Calculated properties

Formula, Space group, Case, Theory, Remark, Result
H–N bond scission of NH* to H* + N* over the Si termination of NbSi2(10-12), -, -, r²SCAN+rVV10//rev-vdW-DF2, the same calculation in rev-vdW-DF2 missed its lab check; the surface itself rearranges, activation energy (Ea) relative to the adsorbed reactant state 1.52 eV
"tBuCOOH adsorbed on TiN(111), with a full layer of O in the places of the next N", -, "coverage 1.08 per nm², intact", r²SCAN+rVV10, "an idealized termination; at best metastable, as a reacted form is lower in r2SCAN+rVV10; a bond of the surface opens", slab deformation energy 1.48 eV; E_def(adsorbate) 0.27 eV; adsorbate-surface interaction energy relative to the deformed fragments -2.69 eV; nonlocal dispersion contribution to the adsorption energy -0.26 eV
non-crystalline SiO2 carrying 4.1 OH per nm² of surface, -, "O atom (in C3H9OSi; bonded to C and Si; accepting an H bond from O) of the adsorbed product of the step O-H* + SiMe3(OMe) → O-SiMe2(OMe)* + CH4, at a coverage of 0.69/nm²", r²SCAN on r²SCAN+rVV10 geometries, "one small patch, and a learned potential made the glass; the surface is metastable, as it has a lower form; the product may have lower forms", "O Bader charge (ground state) -1.39 e; Bader charge on core-ionised O, counting the hole's positive charge -0.79 e; screening electrons gained by the adsorbate with the core hole (Bader count, which overstates charge transfer) 0.11"
MeOH adsorbed on bare β-Mo2N(001), -, "molecular adsorption, coverage 0.69 nm⁻²", vdW-DF2, "the surface is metastable, as it has a lower form", minimum O-Mo distance between adsorbate O and surface Mo 2.32 Å
unpassivated Ir(111) surface, -, "reaction Et* + H* → C2H6 (ligand's removal by adsorbed hydrogen; following C2H6 → Et* + H*), 1.02 nm² simulation cell", transition-state theory on rev-vdW-DF2//r²SCAN+rVV10, not checked against measurements, "decadic logarithm of the kinetic constant for passing over the barrier, k in s⁻¹, at 100 °C 4.8; decadic logarithm of the kinetic constant for passing over the barrier, k in s⁻¹, at 200 °C 6.6; decadic logarithm of the kinetic constant for passing over the barrier, k in s⁻¹, at 300 °C 7.8; decadic logarithm of the kinetic constant for passing over the barrier, k in s⁻¹, at 400 °C 8.6"
Si0.5Ge0.5(100)-(2×1) with its dimer atoms each bearing one H, -, "etch step (*Si)2(*SiH)GeF + HF(g) → (*Si)2GeF2 + *SiH2 (HF breaking the Ge-Si dimer bond), starting geometry around one Ge atom: Ge-F bond of 1.76 Å, Ge-Si bonds of 2.40, 2.41 and 2.45 Å, in a cell of 1.22 nm²", RPBE//r²SCAN+rVV10, r2SCAN+rVV10 missed its lab check on barriers; one random arrangement of the alloy, intrinsic barrier from the adsorbed state 1.54 eV; TS energy relative to separated reactants 1.37 eV; reverse barrier 1.60 eV
α-alumina, -, "C_Al–V_Al pair, charge 0, spin 1, about C1 symmetry, nucleus: O with 4 Al at 1.86 to 2.04 Å, 6.26 Å from the atom with the most spin", DFT-HSE06, the ground state is unsure, ¹⁷O HFC principal value Aii (lowest in magnitude) -2.59 MHz; ¹⁷O A-tensor eigenvalue of intermediate magnitude -2.61 MHz; ¹⁷O HFC principal value Aii (greatest in magnitude) -35.9 MHz; core correction A1c to the ¹⁷O Fermi-contact hyperfine coupling 9.08 MHz
product complex of the gas-phase reaction MoO2Br2 + Si(OCH3)(OSiH3)3 → MoO2(OSi(OSiH3)3)Br + CH3Br, -, singlet; second reactant: a molecular model of a methoxy group; surface modeled: silica, ωB97X-D3(BJ), -, S − S(separated reactants) at 298 K and 1 bar -208.3 J/(mol K); total Hirshfeld charge of the reactant 1 fragment 0.15 e
cluster of 3 Mo atoms on the clean Ta termination of θ-TaN(0001), -, "lowest total energy among the structures sampled, no cluster-surface reaction", RPBE, the same calculation in r2SCAN+rVV10 missed its lab check, "binding energy per atom relative to isolated adatoms (positive = bound) 0.31 eV; ΔE for detaching one adatom to infinite separation on the surface 0.22 eV; excess energy per atom relative to the bulk metal 0.58 eV; cohesive energy per atom of the adsorbed cluster, including its bonding to the surface, vs. free atoms (positive = bound) 5.07 eV"
coherently strained Au on Fe(100), -, -, r²SCAN+rVV10, this method missed its lab check on wetting, "energy per atom to add ML 1, referenced to strain-free bulk metal (negative if wetting) -0.59 eV; energy per atom to add ML 2, referenced to strain-free bulk metal -0.04 eV; energy per atom to add ML 3, referenced to strain-free bulk metal 0.06 eV; energy per unit area to cover the bare substrate with one monolayer taken from the bulk metal -1.16 J/m^2; adsorption energy per atom of the first monolayer, free-atom reference (positive = exothermic) 4.41 eV; burial energy per atom of the first monolayer, below the substrate's top layer 1.02 eV"
titanium aluminide, "P4/mmm, #123", "substrate-free layer, 3.05 nm thick, parallel to the (001) plane, 15 atomic layers thick, Al-terminated on both sides, indices refer to the four-atom unit cell", PBEsol on rescaled r²SCAN geometries, -, density of states at the Fermi level 0.910 states/(eV atom)
amorphous In-Ga oxide (In:Ga = 1:2), -, "In atom (neighbours O at 2.09, 2.09 and 2.28 Å; nearest metal Ga at 3.04 Å; 2.22 Å from the defect) with the most spin in its sphere at an O vacancy holding one H (charge 0; as H on metal; the missing O was bonded to 2 In and 1 Ga; nearest metals Ga at 1.8 Å, In at 2.2 Å, In at 2.3 Å, Ga at 3.0 Å and Ga at 3.4 Å)", HSE06 on r²SCAN geometries, not checked against measurements; a learned potential made the glass; this method's Ga and In couplings were 30 to 70% too small in two measured radicals; the isotropic part lacks core polarization; this form is never the stable one in HSE06, ¹¹⁵In isotropic hyperfine coupling constant 7772 MHz; principal ¹¹⁵In hyperfine coupling constant of least magnitude 7674 MHz; A_mid(¹¹⁵In) (hyperfine principal value of intermediate magnitude) 7677 MHz; ¹¹⁵In HFCC (largest-magnitude principal component) 7966 MHz
low-density amorphous structure of InGaZnO4 at 5.24 grams per cubic centimetre, -, "O atom (bonded to 1 In, 1 Ga and 2 Zn; 3.95 Å from the defect) at an O vacancy holding one H (charge -1; as H on metal; the missing O was bonded to 1 Ga and 2 Zn; nearest metals Zn at 1.3 Å, Zn at 1.6 Å, Ga at 1.7 Å, In at 3.1 Å and Zn at 3.5 Å)", LAK on r²SCAN geometries, "such values missed their lab check; a learned potential made the glass; metals trap two of the electrons, and in HSE06 such forms are almost never as stable as charge +1", nuclear quadrupole coupling constant C_Q of ¹⁷O -3.58 MHz
shorted metal-ferroelectric-metal structure of Pca2_1 Hf0.5Zr0.5O2(001) with W(110) as top and bottom electrodes, -, "8-cation-layer monodomain film, cation-ordered, sharp interfaces, bcc W electrodes strained to the film lattice, 1/6 excess O per terminal cation at the top interface, P referenced to cubic fluorite and directed away from the top electrode", PBEsol on r²SCAN+rVV10 geometries, not checked against measurements; includes any change in the interface's reconstruction, "ΔE vs. stoichiometric interface (ref. O2, 0 K, no correction) -3.82 eV per O added"
isolated neutral Ru–Tl diatomic system, -, "positive sign corresponds to δ+ on Tl, lowest electronic state obtained", scalar-relativistic r²SCAN, -, permanent dipole moment (PDM) at R = 0.9 Å -1.26 D; permanent dipole moment (PDM) at R = 1 Å -1.88 D; permanent dipole moment (PDM) at R = 1.1 Å -2.59 D; permanent dipole moment (PDM) at R = 1.2 Å -1.74 D; permanent dipole moment (PDM) at R = 1.3 Å -1.31 D; permanent dipole moment (PDM) at R = 1.4 Å -0.99 D
the reaction Mo(cyclo[C(CHCH3)CHCHCHCHCH])(PhEt)* → Mo(PhEt)* + cyclo[C(CHCH3)CHCHCHCHCH]* on Mo(110), -, PhEt: ethylbenzene, RPBE//rev-vdW-DF2, this method puts whole depositions too far uphill, "reaction energy relative to isolated adsorbed species, without coadsorbate interactions -0.69 eV"
4H-SiC, P63mc, "interstitial Si, net spin 1 μB at charge -1 and 0 μB at charge -2", DD-r²SCAN + one-dimensional multiphonon theory with HSE06 coupling, "one charge is never the lowest (negative U); the carrier changes its orbital on the way; such values missed their lab check badly, and real capture can be far faster", direct MPE electron capture cross section at 300 K (initial charge -1) 8.2e-17 cm²
ClF3 adsorbed on a free sheet of graphene, -, "coverage 0.77 per nm², intact", rev-vdW-DF2//r²SCAN+rVV10, not checked against measurements, binding energy to the surface (negative if bound) -0.40 eV
clean AlN(10-10) slab, -, "F atom (bonded to Al of the surface; F-surface Al 1.69 Å; one of 2 alike) of reacted SF6 (split into F3S (on N) and 3 × F (on Al)), at a coverage of 1.08/nm²", HSE06 ΔSCF on r²SCAN+rVV10 geometries, "its lab check passed, but had no case like this; other products may be lower", BE(F 1s) relative to E_vac of the surface prior to adsorption (single-line experimental calibration) 689.64 eV
isolated neutral Na–Co diatomic system, -, "collision: head-on, energy: CM frame, electronic state: lowest found", scalar-relativistic CCSD(T), not checked against measurements, minimum internuclear distance at a collision energy of 1000 eV 0.4174 Å
a single Cu adatom on Ti(0001), -, -, transition-state theory on r²SCAN+rVV10 with PBEsol's prefactor, "this method missed its lab check on barriers; only a scale, as the barrier is under 3 kT", hopping rate per path in the easiest direction at 25 °C 9e+11 s⁻¹; hopping rate per path in the easiest direction at 100 °C 1.1e+12 s⁻¹; hopping rate per path in the easiest direction at 250 °C 1.3e+12 s⁻¹; hopping rate per path in the easiest direction at 400 °C 1.5e+12 s⁻¹
a single Ru adatom on Ag(111), -, -, r²SCAN+rVV10, -, "shortest distance to an Ag atom at the transition state of the lowest-barrier hop 2.62 Å; adatom height at the transition state of the easiest hop, relative to the clean surface's outermost atom 1.97 Å; q_Bader(TS), lowest-barrier hop 0.16 e; absolute Hirshfeld spin moment of the adatom at the saddle point of the easiest hop 2.82 μB"
copper, "Fm-3m, #225", "substitutional Al-Ru pair (both on Cu sites), separated by 2.52 Å, their lattice sites by 2.53 Å, 4 host atoms adjacent to both, 108-site supercell", DFT-r2SCAN, -, shortest ruthenium-copper distance 2.56 Å; displacement of Ru from the ideal lattice site 0.00 Å
gas-phase dissociative ionization e⁻ + Ru(Me-amd) → Ru⁺ + Me-amd + 2 e⁻, -, "Me-amd: N,N'-dimethylacetamidinato", ωB97M-V//ωB97X-D3(BJ), not checked against measurements; a ground state's spin is unsure; an atom's spin-orbit lowering may be too small, thermochemical threshold at 0 K 9.85 eV
H-terminated Si(110) except at the reaction site, -, "reaction P(SiH3)3(g) → P(SiH3)2* + SiH3* (dissociative adsorption) at two bonded surface atoms (bare Si and bare Si), 1.25 nm² simulation cell", transition-state theory on HSE06-D3(BJ)//r²SCAN+rVV10 with a CCSD(T) cluster correction, r2SCAN+rVV10 missed its lab check on barriers, log10 of the rate coefficient in s⁻¹ for crossing the barrier out of the adsorbed state at 400 °C 11.1; log10 of the rate coefficient in s⁻¹ for crossing the barrier out of the adsorbed state at 600 °C 11.5; log10 of the rate coefficient in s⁻¹ for crossing the barrier out of the adsorbed state at 800 °C 11.7; log10 of the rate coefficient in s⁻¹ for crossing the barrier out of the adsorbed state at 1000 °C 11.9
CH3NH(ads) → CH3N(ads) + H(ads) on the Rh(111) surface, -, -, harmonic transition-state theory on optB88-vdW//rev-vdW-DF2, the same calculation in rev-vdW-DF2 missed its lab check on barriers, "base-10 logarithm of the forward reaction rate constant in s⁻¹ at 200 °C 5.4; base-10 logarithm of the forward reaction rate constant in s⁻¹ at 300 °C 6.8; base-10 logarithm of the forward reaction rate constant in s⁻¹ at 400 °C 7.8; log10 of the reverse rate coefficient in s⁻¹ per surface site at 300 °C, for unit coverages of the reacting species 1.8"
non-crystalline TiO2 with 4.1 surface OH groups per square nanometer, -, "reaction O-H* + HfCl4 → O-HfCl3* + HCl at a full inhibitor layer of butylphosphonic acid (bound by BuPO3H2 + OH* → PC4H10O3* + H2O; 3.4 per nm²), 1.46 nm² periodic slab model", ωB97M-V//r²SCAN+rVV10, "not checked against measurements; a surface atom is drawn up, over an unknown barrier; one patch of a glass that a learned potential made; other bonds change too", reaction energy from the separated reactants to the separated products 0.77 eV
"Ta occupying Ru sites at a symmetric tilt boundary in CsCl-type RuAl (Σ = 5, boundary plane (310), tilt axis [001])", -, solute coverage of 3.55 nm⁻², r²SCAN + Landauer transport, this method missed its lab check on pure metals' clean boundaries; may not be converged, "ΔRA relative to the clean boundary 0.57 fΩ m²; area-normalized resistance 2.96 fΩ m²; mean probability of electron backscattering at the interface 79.5 %; area-normalised Landauer conductance, G/A 0.2681 ×10¹⁵ S/m²"
bixbyite indium oxide, "Ia-3, #206", "Fe_i defect, RTA at 300 K, q = +3, S = 5/2, n_def = 1×10²⁰ cm⁻³, without phonon–carrier scattering", HSE06 (partly with r²SCAN force constants) + T-matrix and Boltzmann transport, the same calculation in r2SCAN missed its lab check on dopants that give free carriers; the defect's scattering is probably a little low; leaves out scattering by the defect's spin or reorientation, frequency up to which the spectral thermal conductivity integrates to 50% of κ_lat 1.2 THz; mean free path below which phonons carry 50% of the heat 75 nm
antiparallel bilayer of WSi2N4 with its upper layer shifted 1/6 of the cell's long diagonal from AbBcBbA AcCbCcA stacking, -, "sites lettered from the bottom, anions in capitals, AbBcBbA BaAcAaB is at 1/3", r²SCAN+rVV10, not checked against measurements, energy relative to AbBcBbA BaAcAaB stacking 52.90 meV per unit cell; perpendicular distance between facing atomic planes of neighbouring layers 3.223 Å
rhombohedral BaTiO3, R3m, interstitial Cu, r²SCAN with HSE06 band edges, a lower state may be missing, "E_ZPL (electron capture, initial charge +3) 2.56 eV; Franck–Condon relaxation energy on electron trapping by the +3 charge state 0.78 eV; ⟨ħω⟩ (e⁻ capture, initial q = +3) 73 meV; lower-bound estimate of the Huang–Rhys parameter S for electron trapping in charge state +3 10.7; classical nonradiative multiphonon (NMP) barrier for electron capture in charge state +3 1.01 eV; emission FWHM at 300 K for electron capture in charge state +3 0.60 eV"
the gas-phase reaction Zr(OMe)3(OEt) → Zr(OMe)2(OEt) + OMe, -, -, CCSD(T)//PBE0-D3(BJ), not checked against measurements, bond dissociation enthalpy at 298 K 472.2 kJ/mol